Computed values

## WTaSSe$_{3}$ in P$\bar{3}$m1, pressurized to 8 GPa
LDA (VWN) results
density of states within about 0.4 eV of the Fermi level: 0.357 states/eV per atom

## brookite titanium dioxide in Pbca, under +1.8% shear between [001] and [100]
DFT-HSE06 results
calculated band gap: 3.79 eV
expt.: unstrained TiO2 (brookite, Pbca): band gap = 3.0 eV

## NiPt$_{2}$Fe in P4/mmm, (001) biaxial strain, ε = +1.5%
PET-OMat-S (machine-learned potential) results
volume: 13.8 Å³ per atom

## Mo$_{2}$Hf$_{3}$C$_{2}$N$_{3}$ in R3m, pressurized to 7.5 GPa
DFT-r2SCAN results
volume: 11.1 Å³ per atom

## HfBi$_{2}$N$_{2}$S$_{2}$ in I4/mmm
DFT-PBEsol results
density: 8.950 g/cm³
mean distance to the nearest neighbour: 2.405 Å
lattice constant a: 4.178 Å
lattice constant c: 14.64 Å
mean distance from the Bi site to its 14 nearest neighbours: 3.086 Å

## Zr3GeO8 in I-42m, -1.6% uniaxial strain along [001]
DFT-HSE06 results
mean transverse strain: 0.322 %

## BiLuO$_{2}$ in R$\bar{3}$m, under uniaxial strain of +0.75% in the [0001] direction
DFT-r2SCAN results
volume: 17.7 Å³ per atom

## CaPbTe2 in P4/mmm, on the lattice of CaSnTe2
vdW-DF-cx results
electron effective mass: 0.13 electron masses